{"formula": "RuRhCaO₆", "sg": "P3̄1c", "xc": "r²SCAN", "calculated E_gap [eV]": 0.16}
{"formula": "distorted perovskite strontium hafnium sulfide", "xc": "HSE06", "calculated E_gap [eV]": 1.51}
{"formula": "HfPt₂O₆", "sg": "P3̄1m", "xc": "HSE06", "calculated E_gap [eV]": 3.30}
{"formula": "PdNi₈Co₂", "sg": "C2/m", "xc": "HSE06", "calculated E_gap [eV]": 0.00}
{"formula": "C₂₀H₁₈OS", "sg": "P2₁", "xc": "HSE06", "calculated E_gap [eV]": 3.51}
{"formula": "C₄H₁₄Cl₄HgN₂", "sg": "P2₁/c", "xc": "r2SCAN+rVV10", "calculated E_gap [eV]": 2.60}
{"formula": "K2Mn3V2O8(OH)2", "sg": "C2/m", "xc": "HSE06", "calculated E_gap [eV]": 3.30}
{"formula": "BiCsGeO₄", "sg": "P2₁/m", "xc": "r²SCAN", "calculated E_gap [eV]": 3.92}